First-principles data

Within PBEsol, tetragonal Rb2O8IBr in I-4m2, tetragonal is found to have a lowest optical phonon at the zone centre (negative if imaginary) of -68.64 cm⁻¹, a mean electronic relative permittivity of 2.581, a long-wavelength refractive index (mean over directions) of 1.606 and a birefringence (extraordinary less ordinary index) of -0.027.
Within PET-OMat-S (machine-learned potential), cubic TiMnPtAl in F-43m, cubic is found to have a lowest optical phonon at the zone centre (negative if imaginary) of 216.8 cm⁻¹.